DFT results

crystal, space group, functional, result
Y2InN (yttrium indium nitride), No. 63, r2SCAN, average volume of yttrium atoms by Bader partitioning 16.8 Å3; average volume of indium atoms by Bader partitioning 32.1 Å3; average volume of nitrogen atoms by Bader partitioning 16.3 Å3
Ag2SnTeO6, C2/m, r2SCAN, average volume of silver atoms by Bader partitioning 16.1 Å3; average volume of tin atoms by Bader partitioning 9.7 Å3; average volume of tellurium atoms by Bader partitioning 8.4 Å3; average volume of oxygen atoms by Bader partitioning 11.6 Å3
LiTlThSe3 (lithium thallium thorium selenide), No. 63, r2SCAN+rVV10, average volume of lithium atoms by Bader partitioning 3.6 Å3; average volume of thallium atoms by Bader partitioning 31.4 Å3; average volume of thorium atoms by Bader partitioning 22.1 Å3; average volume of selenium atoms by Bader partitioning 36.5 Å3
CdB5O7F3, No. 36, r2SCAN, average volume of cadmium atoms by Bader partitioning 14.2 Å3; average volume of boron atoms by Bader partitioning 1.3 Å3; average volume of oxygen atoms by Bader partitioning 14.0 Å3; average volume of fluorine atoms by Bader partitioning 14.1 Å3
C18H18OSi, No. 4, r2SCAN+rVV10, average volume of hydrogen atoms by Bader partitioning 7.0 Å3; average volume of silicon atoms by Bader partitioning 4.9 Å3; average volume of carbon atoms by Bader partitioning 11.4 Å3; average volume of oxygen atoms by Bader partitioning 14.0 Å3
Hf3V4Fe2, P-1, r2SCAN, average volume of hafnium atoms by Bader partitioning 15.4 Å3; average volume of vanadium atoms by Bader partitioning 14.4 Å3; average volume of iron atoms by Bader partitioning 17.8 Å3
BaNi2Bi2, I4/mmm, r2SCAN, average volume of barium atoms by Bader partitioning 27.8 Å3; average volume of nickel atoms by Bader partitioning 17.1 Å3; average volume of bismuth atoms by Bader partitioning 31.2 Å3
CePuH4, P4/mmm, r2SCAN, average volume of cerium atoms by Bader partitioning 22.0 Å3; average volume of plutonium atoms by Bader partitioning 23.6 Å3; average volume of hydrogen atoms by Bader partitioning 8.7 Å3
PbB2S4, P21/c, r2SCAN, average volume of lead atoms by Bader partitioning 25.2 Å3; average volume of boron atoms by Bader partitioning 3.6 Å3; average volume of sulfur atoms by Bader partitioning 25.3 Å3
La2PdSn8 intermetallic, No. 123, r2SCAN, average volume of lanthanum atoms by Bader partitioning 22.9 Å3; average volume of palladium atoms by Bader partitioning 20.6 Å3; average volume of tin atoms by Bader partitioning 28.0 Å3
La2ScNiRh2Sn3, Amm2, r2SCAN, average volume of lanthanum atoms by Bader partitioning 21.1 Å3; average volume of scandium atoms by Bader partitioning 12.2 Å3; average volume of nickel atoms by Bader partitioning 16.4 Å3; average volume of rhodium atoms by Bader partitioning 24.6 Å3; average volume of tin atoms by Bader partitioning 24.1 Å3
Mg3Pd2Au, P4/mmm, r2SCAN, average volume of magnesium atoms by Bader partitioning 5.6 Å3; average volume of palladium atoms by Bader partitioning 26.4 Å3; average volume of gold atoms by Bader partitioning 28.3 Å3
La3Rh8Pd, R-3m, r2SCAN, average volume of lanthanum atoms by Bader partitioning 20.0 Å3; average volume of rhodium atoms by Bader partitioning 17.5 Å3; average volume of palladium atoms by Bader partitioning 18.8 Å3
Ta2NbFe8Al intermetallic, No. 156, r2SCAN, average volume of tantalum atoms by Bader partitioning 15.6 Å3; average volume of niobium atoms by Bader partitioning 14.3 Å3; average volume of iron atoms by Bader partitioning 12.9 Å3; average volume of aluminum atoms by Bader partitioning 10.2 Å3
TaFeIrAl intermetallic, No. 216, r2SCAN, average volume of tantalum atoms by Bader partitioning 12.9 Å3; average volume of iron atoms by Bader partitioning 13.5 Å3; average volume of iridium atoms by Bader partitioning 24.8 Å3; average volume of aluminum atoms by Bader partitioning 5.9 Å3
Sr2Pd3Cu intermetallic, No. 194, r2SCAN, average volume of strontium atoms by Bader partitioning 17.9 Å3; average volume of palladium atoms by Bader partitioning 22.4 Å3; average volume of copper atoms by Bader partitioning 16.8 Å3
K2LiCaBr5 (potassium lithium calcium bromide), No. 36, r2SCAN+rVV10, average volume of potassium atoms by Bader partitioning 21.6 Å3; average volume of lithium atoms by Bader partitioning 3.9 Å3; average volume of calcium atoms by Bader partitioning 13.7 Å3; average volume of bromine atoms by Bader partitioning 41.9 Å3
Rb2TiBr2Cl4, No. 139, r2SCAN+rVV10, average volume of rubidium atoms by Bader partitioning 27.1 Å3; average volume of titanium atoms by Bader partitioning 8.4 Å3; average volume of bromine atoms by Bader partitioning 34.9 Å3; average volume of chlorine atoms by Bader partitioning 30.3 Å3
Ca5Mg2Zn intermetallic, No. 55, r2SCAN, average volume of calcium atoms by Bader partitioning 19.6 Å3; average volume of magnesium atoms by Bader partitioning 54.8 Å3; average volume of zinc atoms by Bader partitioning 52.0 Å3
BaMg3Pt2, C2/m, r2SCAN, average volume of barium atoms by Bader partitioning 27.1 Å3; average volume of magnesium atoms by Bader partitioning 7.7 Å3; average volume of platinum atoms by Bader partitioning 43.2 Å3
Ta5Nb2W intermetallic, No. 55, r2SCAN, average volume of tantalum atoms by Bader partitioning 17.7 Å3; average volume of niobium atoms by Bader partitioning 16.9 Å3; average volume of tungsten atoms by Bader partitioning 20.8 Å3
Rb5LaO4 (rubidium lanthanum oxide), No. 59, r2SCAN+rVV10, average volume of rubidium atoms by Bader partitioning 28.0 Å3; average volume of lanthanum atoms by Bader partitioning 24.4 Å3; average volume of oxygen atoms by Bader partitioning 21.7 Å3
Ca3Pd2Zn7 intermetallic, No. 166, r2SCAN, average volume of calcium atoms by Bader partitioning 14.4 Å3; average volume of palladium atoms by Bader partitioning 20.8 Å3; average volume of zinc atoms by Bader partitioning 19.4 Å3
Ca3Ga4Al4, Immm, r2SCAN, average volume of calcium atoms by Bader partitioning 14.4 Å3; average volume of gallium atoms by Bader partitioning 29.9 Å3; average volume of aluminum atoms by Bader partitioning 16.2 Å3
Hf2MnCu intermetallic, No. 123, r2SCAN, average volume of hafnium atoms by Bader partitioning 16.3 Å3; average volume of manganese atoms by Bader partitioning 18.4 Å3; average volume of copper atoms by Bader partitioning 18.3 Å3
Cs2TlMgCl5 (cesium thallium magnesium chloride), No. 71, r2SCAN+rVV10, average volume of cesium atoms by Bader partitioning 37.3 Å3; average volume of thallium atoms by Bader partitioning 34.3 Å3; average volume of magnesium atoms by Bader partitioning 5.4 Å3; average volume of chlorine atoms by Bader partitioning 31.9 Å3
Pt2AsO6, P42/mnm, r2SCAN, average volume of platinum atoms by Bader partitioning 12.7 Å3; average volume of arsenic atoms by Bader partitioning 7.3 Å3; average volume of oxygen atoms by Bader partitioning 10.6 Å3
Rh2MnSb (rhodium manganese antimonide), No. 139, r2SCAN, average volume of rhodium atoms by Bader partitioning 16.8 Å3; average volume of manganese atoms by Bader partitioning 10.6 Å3; average volume of antimony atoms by Bader partitioning 17.0 Å3
CuMgMn3O8, Cm, r2SCAN+U, average volume of copper atoms by Bader partitioning 9.2 Å3; average volume of magnesium atoms by Bader partitioning 5.4 Å3; average volume of manganese atoms by Bader partitioning 6.7 Å3; average volume of oxygen atoms by Bader partitioning 13.2 Å3
Ba2Pt2Al intermetallic, No. 166, r2SCAN+rVV10, average volume of barium atoms by Bader partitioning 45.5 Å3; average volume of platinum atoms by Bader partitioning 29.6 Å3; average volume of aluminum atoms by Bader partitioning 8.3 Å3
Co3Ga, P63/mmc, r2SCAN, average volume of cobalt atoms by Bader partitioning 11.2 Å3; average volume of gallium atoms by Bader partitioning 11.9 Å3
Li7AmO6 (lithium americium oxide), No. 146, r2SCAN, average volume of lithium atoms by Bader partitioning 3.0 Å3; average volume of americium atoms by Bader partitioning 14.6 Å3; average volume of oxygen atoms by Bader partitioning 17.2 Å3